{"compound": "CrMo3", "space_group": "Fm-3m, #225", "method": "GGA-PBE", "remark": "doubtful: it includes the strain energy of another functional's geometry", "E_f [eV atom⁻¹]": 0.1}